According to r²SCAN, the hydrogen interstitial adjacent to a substitutional boron atom in diamond cubic Si (space group Fd-3m, no. 227) (0 charge state, C_3v configuration) has a H-B bond distance at the defect in the 64-site cell with one k-point of 1.338 Å and a total spin magnetic moment of 0 μB.